Q: What does r²SCAN+U give for KMgPuBr6 (P-31c)?
A: The Pu spin moment magnitude (with SOC) is 4.65 μB and the total m$_{s}$ (with SOC) is 4.86 μB per formula unit.

Q: What does DFT (r2SCAN) give for Ta$_{2}$FeRu$_{5}$B$_{2}$ (P4/mbm)?
A: The Fe spin moment magnitude (with SOC) is 3.23 μB.

Task: estimate the DFT (r2SCAN) result for Hf4Mn3Ni (P2/m).
Answer: Ni spin moment magnitude (with SOC) 0.51 μB

Task: estimate the DFT (r2SCAN) result for MnPd$_{2}$Au (Fm$\bar{3}$m).
Answer: Mn spin moment magnitude (with SOC) 4.29 μB

Q: What does r²SCAN+rVV10 give for Cs2KAmCl6 (Fm-3m)?
A: The Am spin moment magnitude (with SOC) is 5.51 μB and the total m$_{s}$ (with SOC) is 5.83 μB per formula unit.

Q: What does r²SCAN+rVV10 give for Cs$_{2}$CdU$_{3}$S$_{8}$ (R3m)?
A: The U spin moment magnitude (with SOC) is 1.78 μB and the total m$_{s}$ (with SOC) is 5.66 μB per formula unit.

Q: What does DFT (r2SCAN) give for HfCrZn4 (F-43m)?
A: The Hf spin moment magnitude (with SOC) is 0.45 μB, the Cr spin moment magnitude (with SOC) is 3.12 μB and the total m$_{s}$ (with SOC) is 2.02 μB per formula unit.

Q: What does r²SCAN+rVV10 give for Ni2VTeSe2 (P21/m)?
A: The V spin moment magnitude (with SOC) is 1.02 μB.

Task: estimate the DFT (r2SCAN) result for MgMnSn4 (I4/mcm).
Answer: Mn spin moment magnitude (with SOC) 3.64 μB

Q: What does DFT (r2SCAN) give for CoPt9In2 (P4/mmm)?
A: The Co spin moment magnitude (with SOC) is 2.37 μB and the total m$_{s}$ (with SOC) is 3.34 μB per formula unit.

Task: estimate the DFT (r2SCAN) result for Ag3CuSb3Se8 (R-3m).
Answer: Cu spin moment magnitude (with SOC) 0.38 μB and total m$_{s}$ (with SOC) 1.17 μB per formula unit

Task: estimate the DFT (r2SCAN) result for Tl$_{2}$YPuO$_{6}$ (Fm$\bar{3}$m).
Answer: Pu spin moment magnitude (with SOC) 1.08 μB